When an F atom (bonded to C, and to Al of the surface) of intact adsorbed octafluorocyclobutane on pristine α-Al₂O₃(0001) (adsorbed at an areal density of 0.73/nm²) is calculated with PBEsol ΔSCF on r2SCAN+rVV10 geometries (remark: not checked against measurements; less sure, as electrons probably drifted into a level that the hole pulls down), the F 1s core-level shift with respect to C-bound F in gaseous C₄F₈ is 0.12 eV.